Simulation summary

ordered Mg₀.₅Cd₀.₅S (Cm) | r2SCAN meta-GGA | elastic Debye temperature 272.4 K